DFT results

Crystal & Case & Theory & Remark & Initial-state O 1s binding-energy shift (relative to its element's mean in the defect-free film) [eV] & Initial-state O 1s binding-energy shift (relative to the same atom without the defect) [eV] \\
\hline
a-InGaZnO$_{4}$ at a low density of 5.24 g/cm³ & O atom (bonded to 2 In and 2 Zn; 3.34 Å from the defect) at interstitial H (charge -1; as a hydroxyl; nearest metals Ga at 2.4 Å, Zn at 2.8 Å, In at 2.9 Å, Ga at 3.0 Å and Ga at 3.2 Å) & DFT (r2SCAN) & not checked against measurements; a learned potential made the glass; it may ionize in a larger cell; metals trap two of the electrons, and in HSE06 such forms are almost never as stable as charge +1; includes a lasting rearrangement of the glass; without the cell's charged background, about 0.2 eV higher per unit of positive charge; with the core hole its sign may differ & -0.60 & -0.48 \\